hexagonal ScCo2 in P6_3/mmc, (10-10)-oriented surface, film thickness 4.1 Å by HSE03 → net spin moment 1.00 μB per atom
tetragonal Zr6Ti3VAg2 in I4mm by PBEsol → net spin moment 0.03 μB per atom
CaCo2B2N in I4/mmm by rMS-RPBEl → net spin moment 0.14 μB per atom
orthorhombic Ni3Pt3Al2 in Fmmm by WC → net spin moment 0.15 μB per atom
tetragonal HfTiCoIn in P4mm, (110)-oriented surface, film thickness 6.3 Å by PBEsol → net spin moment 0.00 μB per atom
hexagonal Co5Cu in P-6m2, (11-20)-oriented surface, film thickness 7.4 Å by r2SCAN → net spin moment 1.55 μB per atom
TiAg8 in I4/mmm by PBEsol → net spin moment 0.14 μB per atom
Cs4CrSeS3 in Cm by HSE06 → net spin moment 0.22 μB per atom
rhombohedral Nb4VSn2 in R-3m, (10-11)-oriented surface, film thickness 8.0 Å by r2SCAN → net spin moment 0.08 μB per atom
SrCoTeO5 in C2/c by r2SCAN+rVV10 → net spin moment 0.38 μB per atom
rhombohedral Fe2PtNi in R-3m by HSE06 → net spin moment 1.84 μB per atom
orthorhombic LiFeO3 in Pnna by r2SCAN+rVV10 (remark: not the ground state) → net spin moment 0.60 μB per atom
FeNiZn2 in P4/mmm, (110) surface, 7.4 Å film by r2SCAN+rVV10 → net spin moment 0.63 μB per atom
SrCaCu2Cl8 in I422 by vdW-DF2 → net spin moment 0.16 μB per atom
BaNiO2 in P3121 by r2SCAN → net spin moment 0.50 μB per atom
tetragonal MoFe4 in I4/m, (110)-oriented surface, film thickness 4.5 Å by PBEsol → net spin moment 1.90 μB per atom
CuMgP2O7 in C2/c by r2SCAN → net spin moment 0.09 μB per atom
Mg2Sc2Co in I4/mmm, (110) surface, 8.8 Å film by r2SCAN → net spin moment 0.06 μB per atom
DyCo2Si2 in I4/mmm, (100) surface, 7.7 Å film by PBEsol → net spin moment 0.95 μB per atom
tetragonal TaFe4Al3 in P4/mmm, (110)-oriented surface, film thickness 10.3 Å by PBEsol → net spin moment 0.37 μB per atom
D019 Fe3Ga, (10-10)-oriented surface, film thickness 13.2 Å by HSE06 → net spin moment 2.02 μB per atom
triclinic Fe4PdNi7 in P-1 by HSE06 → net spin moment 1.57 μB per atom
tetragonal LaFeIrSi2 in I-4m2, (100)-oriented surface, film thickness 6.1 Å by HSE06 → net spin moment 0.54 μB per atom
orthorhombic U2TlSe6 in Immm, (100)-oriented surface, film thickness 7.8 Å by PBEsol → net spin moment 0.45 μB per atom